Calculated properties

- kyanite (Al2O5Si), neutral antisite aluminum on the silicon sublattice (AlSi) (site 1 of 2), 32-atom cell, from the pure elements: LDA (remark: doubtful: it includes the strain energy of another functional's geometry) E_f 2.6 eV
- MgCdZn3Se5 (Imm2), neutral Cd-on-Zn antisite (site 2 of 3), 30-atom cell, from the pure elements: SevenNet-l3i5 (machine-learned potential) E_f 0.2 eV